r2SCAN+U+rVV10 predicts that monoclinic FeTa2S6 in C2/m has a theoretical density of 5.58 g/cm^3.
r2SCAN predicts that the triclinic Ni7PdSi8 (0 2 -1) surface in P-1 (spin polarization neglected) has a work function of 4.93 eV.
r2SCAN+rVV10 gives Ta2Nb5 in I4/mmm a mean surface energy of the equilibrium morphology of 2.69 J/m^2, a flatness of the equilibrium crystal habit of 1, an elongation of the Wulff polyhedron of 1.01, an equilibrium morphology sphericity of 0.96 and a formation energy at a particle size of 5 nm of 0.374 eV/atom.
HSE06 gives tetragonal PtVO4 in I4_1md a calculated energy band gap of 2.08 eV.
r2SCAN gives the hexagonal NbSi2 (10-11) surface (remark: on (10−11), next to Si) a ΔE‡_diss from H2O(g) (r²SCAN) of 0.14 eV, an activation barrier Ea for H2O(ads) dissociation calculated with the r2SCAN functional of 0.43 eV and an ETS(H2O dissociation, r²SCAN) of 0.136 eV.
r2SCAN gives Ho6TlGa2 in Immm a shear elastic modulus of 39 GPa and a Young's modulus E of 96 GPa.
r2SCAN predicts that the (151) surface of Nb10C7 in C2/m has an E_ads(H) from r2SCAN of -1.19 eV, an E_ads(Cl) from r2SCAN of -2.87 eV and a hydrogen adsorption energy minus chlorine adsorption energy with the r2SCAN meta-GGA functional of 1.68 eV.
r2SCAN gives rhombohedral CdAl4As4S in R3m a formation energy from the elements of -0.68 eV/atom.
r2SCAN, against HSE06's band edges gives a Co atom occupying a Fe lattice site in monoclinic FeAsTe in P2_1/c a dopant donor ionisation energy from the conduction-band edge of 0.23 eV, a depth of the defect's deepest level from the nearer band edge of 0.23 eV and an EA − EV of 1.31 eV.
r2SCAN gives orthorhombic Sr23YbZr4O32 in Cmmm a bulk modulus K of 93 GPa.
PBEsol gives the tetragonal Co2ZnSi (0 0 1) surface in P4/mmm (spin polarization neglected) a work function of 4.16 eV.
r2SCAN gives the (001) surface of HfTiTa2B4 in Pmm2 a surface energy σ of 2.21 J/m^2.
r2SCAN predicts that the triclinic Ti7SnNb8Sb8O48 (1 1 -2) surface in P1 has a surface energy σ of 0.96 J/m^2.
r2SCAN predicts that monoclinic W3Ru5B2 in P2/m (spin polarization neglected) has an atomic volume of 12.8 Å³/atom.
r2SCAN gives SrCaRu2O6 in Pmc21 a theoretical density of 6.01 g/cm^3, an energy above the convex hull of competing phases of 11 meV/atom, an atomisation energy per atom of 5.40 eV/atom and a density of states at the Fermi level of 0.29 per eV per atom.
r2SCAN gives a neutral S-site vacancy in orthorhombic perovskite CaZrS3 (S-rich conditions) a formation energy E_f of 3.56 eV.